{"formula": "cubic Y₂O₃", "sg": "Ia3̄", "case": "chlorine at the oxygen position, charge -1, spin 1, about C1 symmetry, nucleus: Y with 6 O at 2.23 to 2.36 Å, 5.45 Å from the atom with the most spin", "xc": "r²SCAN on HSE06 geometries", "remark": "hardly checked against measurements for such a metal; the orbital term is left out, and may be large; the isotropic part lacks core polarization", "isotropic hyperfine constant a of yttrium-89 [MHz]": -8.12, "A_dip(⁸⁹Y) (A∥ = A_iso + 2A_dip) [MHz]": -1.40}
{"formula": "α-Al₂O₃", "case": "yttrium at the aluminum position paired with hafnium at the aluminum position, charge 0, spin 1/2, about C3 symmetry, nucleus: Y with 6 O at 2.09 to 2.28 Å, part of the defect, 2.82 Å from the atom with the most spin", "xc": "HSE06", "remark": "hardly checked against measurements for such a metal; the orbital term is left out, and may be large; the isotropic part lacks core polarization", "isotropic hyperfine constant a of yttrium-89 [MHz]": -14.0, "A_dip(⁸⁹Y) (A∥ = A_iso + 2A_dip) [MHz]": -1.11}
{"formula": "HfZrO₄", "sg": "Pc", "case": "oxygen monovacancy paired with yttrium at the hafnium position, polar orthorhombic phase, Hf and Zr in alternate (001) planes, charge 0, spin 1/2, on the O site with 2 Hf and 1 Zr at a mean 2.11 Å, about C1 symmetry, nucleus: Y with 7 O at 2.21 to 3.02 Å, part of the defect, 3.8 Å from the atom with the most spin", "xc": "PBEsol on HSE06 geometries", "remark": "the isotropic part lacks core polarization", "isotropic hyperfine constant a of yttrium-89 [MHz]": -67.0, "A_dip(⁸⁹Y) (A∥ = A_iso + 2A_dip) [MHz]": -5.64}
{"formula": "AlN", "case": "yttrium at the aluminum position paired with scandium at the aluminum position, charge -1, spin 1/2, about C1 symmetry, nucleus: Y with 5 N at 2.15 to 3.00 Å, part of the defect, 3.05 Å from the atom with the most spin", "xc": "HSE06", "remark": "hardly checked against measurements for such a metal; the isotropic part lacks core polarization", "isotropic hyperfine constant a of yttrium-89 [MHz]": -37.2, "A_dip(⁸⁹Y) (A∥ = A_iso + 2A_dip) [MHz]": -10.8}
{"formula": "monoclinic ZrO₂", "sg": "P2₁/c", "case": "yttrium at the zirconium position paired with carbon at the oxygen position, charge 0, spin 1/2, on the O site with 3 Zr at a mean 2.09 Å, about C1 symmetry, nucleus: Y with 6 O at 2.17 to 2.36 Å and 1 C at 2.87 Å, part of the defect, 2.87 Å from the atom with the most spin", "xc": "r²SCAN on HSE06 geometries", "remark": "the isotropic part lacks core polarization", "isotropic hyperfine constant a of yttrium-89 [MHz]": 2.47, "A_dip(⁸⁹Y) (A∥ = A_iso + 2A_dip) [MHz]": -0.25}
{"formula": "alpha-quartz GeO₂", "sg": "P3₁21", "case": "yttrium at the germanium position, charge +2, spin 3/2, about C1 symmetry, nucleus: Y with 7 O at 1.98 to 2.81 Å, part of the defect, 3.3 Å from the atom with the most spin", "xc": "DD-PBE0 on HSE06 geometries", "remark": "a lower, rearranged state exists; a state with opposed spins is lower; the ground state is unsure; the isotropic part lacks core polarization", "isotropic hyperfine constant a of yttrium-89 [MHz]": 3.93, "A_dip(⁸⁹Y) (A∥ = A_iso + 2A_dip) [MHz]": -0.22}